Computed values

Mg8PtCu2 in C2/m by r2SCAN meta-GGA => maximum ρλ over the transport axes 15.3 ×10⁻¹⁶ Ω m²
RbMgZnF6 in Imma by r2SCAN meta-GGA => maximum ρλ over the transport axes 75.7 ×10⁻¹⁶ Ω m², transport spin polarization Pt -100 %
BaPd4Si4 in I4/m, tetragonal by r2SCAN meta-GGA => maximum ρλ over the transport axes 89.9 ×10⁻¹⁶ Ω m²
Ga3Al8 in C2/m by r2SCAN meta-GGA => maximum ρλ over the transport axes 6.55 ×10⁻¹⁶ Ω m²
Er5Co2Te2 in Cmcm, orthorhombic by r2SCAN meta-GGA => maximum ρλ over the transport axes 47.2 ×10⁻¹⁶ Ω m², transport spin polarization Pt 37 %
Sr2Ag5Sn3 in Ibam, orthorhombic by r2SCAN meta-GGA => maximum ρλ over the transport axes 37.1 ×10⁻¹⁶ Ω m²
Cr2Ni6Rh in Fmmm, orthorhombic by r2SCAN meta-GGA => maximum ρλ over the transport axes 13.7 ×10⁻¹⁶ Ω m², transport spin polarization Pt 10 %
Pd3S in Cmcm, orthorhombic by r2SCAN meta-GGA => maximum ρλ over the transport axes 60.8 ×10⁻¹⁶ Ω m²
BaSrPd2Ga2 in P-3m1, trigonal by r2SCAN meta-GGA => maximum ρλ over the transport axes 30.3 ×10⁻¹⁶ Ω m²
MgGa2As2 in P2/m, monoclinic by r2SCAN meta-GGA => maximum ρλ over the transport axes 346 ×10⁻¹⁶ Ω m²
LaMg6Ga2 in P4/mmm by r2SCAN meta-GGA => maximum ρλ over the transport axes 17.9 ×10⁻¹⁶ Ω m²
La5Fe2B6 in R-3m, rhombohedral by r2SCAN meta-GGA => maximum ρλ over the transport axes 52.6 ×10⁻¹⁶ Ω m²